First-principles data

crystal; symmetry; system; functional; remark; result
Co; P63/mmc, #194; (0001)[1-100] shear with a fixed superimposed hydrostatic pressure of 8 GPa, other stresses relaxed to their hydrostatic values, stress and strain in excess of the hydrostatic preload; RPBE; -; "true shear stress (at 9.5% shear strain) 6.41 GPa; true shear stress (at 10.5% shear strain) 5.99 GPa"
monoclinic Ga2O3; -; Ti_Ga-Be_Ga complex, charge +1, spin 1/2, on the Ga site with 4 O at a mean 1.84 Å and the Ga site with 6 O at a mean 2.00 Å, about Cs symmetry, nucleus: Ti with 6 O at 1.87 to 2.10 Å, part of the defect, 3.51 Å from the atom with the most spin; hybrid DFT (HSE06); -; "net spin on the atom (in its Voronoi cell) -0.001 electrons; net d spin on the atom (in its PAW sphere) -0.001 electrons"
SiF3CH3 adsorbate on the Si termination of HfSi(210) (axis convention b < c < a); -; -; RPBE//rev-vdW-DF2; the same calculation in rev-vdW-DF2 missed its lab check; "adsorption energy (negative if bound) 0.00 eV; formation energy (against CH4(g), SiH4(g), HF(g) and H2(g)) -3.37 eV"
reaction AlH2(N(CH3)2)* → AlH2* + N(CH3)2* on Al/Cu-terminated θ-CuAl2(101); -; -; rev-vdW-DF2; this method puts whole depositions too far uphill; reaction energy (each species adsorbed separately) 0.36 eV
wurtzite-type AlN containing Hf at 6.25% of cation sites and charge-balancing cation vacancies at 2.08% of cation sites; -; biaxially strained (-1%) (0001) film, single Al44Hf3N48 SQS, coherent polarization reversal through the layered hexagonal phase; r2SCAN+rVV10; -; "volume per cation site (at the transition state) 19.02 Å³; c/a ratio (at the transition state) 1.464; theoretical band gap (at the transition state) 3.17 eV"
rutile GeO2; P42/mnm, #136; As_Ge center, charge 0, spin 1/2, about D2h symmetry, nucleus: As with 6 O at 1.93 to 1.96 Å, part of the defect and with the most spin; DD-PBE0 on HSE06 geometries; "this charge is never the stable one; the isotropic part lacks core polarization"; "isotropic ⁷⁵As hyperfine coupling a 8259 MHz; axial ⁷⁵As hyperfine coupling b (A∥ = a + 2b) -3.48 MHz"
the gas-phase dissociation Pt(allyl)2 → Pt(allyl) + allyl; -; -; CCSD(T)//ωB97X-D3(BJ); not checked against measurements; bond dissociation energy at 0 K 4.10 eV
Mn in place of Mo at the MoSi2(110) (tetragonal) / TiN(111) (Ti-terminated) coincidence interface; -; one solute per 0.71 nm² of interface, lattice-matched at 4:9 surface cells with a 0.1° twist, mismatch strain of 0.9% and 0.6% taken up by TiN; RPBE; "not checked against measurements; an idealized interface, with no sites tried inside the TiN"; segregation energy from a substitutional site in bulk MoSi2 (negative if bound) (most stable site) -0.61 eV
ordered Hf0.5Zr0.5O2; Pc, #7; V_Hf-Ta_Hf complex, polar orthorhombic phase, Hf and Zr in alternate (001) planes, charge -3, atom: Ta with 7 O at 1.97 to 2.19 Å, part of the defect; r2SCAN ΔSCF; "such values missed their lab check, which had only other elements; the frozen core may make Ta's shifts 10 to 20% too large"; "core-level Ta 4f binding-energy shift (relative to Ta on Hf's site at charge +1) -0.81 eV; initial-state part of the Ta 4f shift (relative to Ta on Hf's site at charge +1) -0.81 eV; final-state (screening) part of the Ta 4f shift (relative to Ta on Hf's site at charge +1) 0.00 eV"
hydroxylated α-Al2O3(0001) slab carrying 15.3 bridging OH groups per square nanometer of surface; -; "C atom (bonded to 3 H and N; one of 6 alike) of intact adsorbed In(NMe2)3, areal coverage of 0.73 per square nanometer"; r2SCAN ΔSCF on r2SCAN+rVV10 geometries; not checked against measurements; "core-level C 1s binding-energy shift (relative to C bonded to 3 H and N in gaseous In(NMe2)3) -0.99 eV; initial-state part of the C 1s shift (relative to C bonded to 3 H and N in gaseous In(NMe2)3) -0.20 eV; final-state (screening) part of the C 1s shift (relative to C bonded to 3 H and N in gaseous In(NMe2)3) -0.79 eV"
zincblende Si0.5Ge0.5; -; Au_Si center, ordered compound, not a random alloy, M_tot(q = -1) = 0 μB, M_tot(q = -2) = 1 μB; DD-r2SCAN + one-dimensional multiphonon theory with HSE06 coupling; "the spin is unsure; the same atoms are lower as another defect; such values missed their lab check badly, and real capture can be far faster"; direct multiphonon capture cross-section at 300 K (electron capture at charge -1) 3.3e-17 cm²
zircon (ZrSiO4); -; S_O center; DFT (r2SCAN); -; "Bader charge of the S atom (defect charge +4) 1.15 e; Bader charge of the S atom (defect charge +2) -0.18 e; Bader charge of the S atom (defect charge 0) -1.28 e"
amorphous In-Zn-O with In:Zn = 2:1; -; "O atom (bonded to 4 In; 3.93 Å from the defect) at interstitial H (charge +1; as a hydroxyl; nearest metals Zn at 2.3 Å, Zn at 2.4 Å, In at 2.7 Å, Zn at 2.9 Å and In at 2.9 Å)"; HSE06 on r2SCAN geometries; "such values missed their lab check; a learned potential made the glass"; quadrupole coupling C_Q of ¹⁷O -2.63 MHz
amorphous Ga-Zn oxide (Ga:Zn = 1:1); -; "Zn atom (bonded to 5 O; 2.65 Å from the defect) at an O vacancy with one H 2.2 Å away (charge -1; as H on metal; the missing O was bonded to 1 Ga and 3 Zn; the metals nearest to the vacant site are Ga at 1.5 Å, Zn at 1.7 Å, Zn at 1.8 Å, Zn at 2.0 Å and Ga at 3.3 Å)"; DFT (r2SCAN); "such values missed their lab check; a learned potential made the glass; metals trap two of the electrons"; "quadrupole coupling C_Q of ⁶⁷Zn 14.8 MHz; field-gradient asymmetry η 0.50"
reaction (EtCp)* → cyclo[C(CHCH3)CHCHCHCH]* + H* on Co/Si-terminated CoSi2(110); -; -; r2SCAN+rVV10//rev-vdW-DF2; the same calculation in rev-vdW-DF2 missed its lab check; activation barrier from the adsorbed reactant 0.07 eV
wurtzite GaN; P63mc, #186; Re_Ga center, charge +2, spin 1, about C3v symmetry, nucleus: N with 4 Ga at 1.93 to 1.96 Å, 3.77 Å from the atom with the most spin, mean of 6 alike; hybrid DFT (HSE06); the sign means little, as η is near 1; "quadrupole coupling eQVzz/h of ¹⁴N -0.18 MHz; field-gradient asymmetry η 0.91"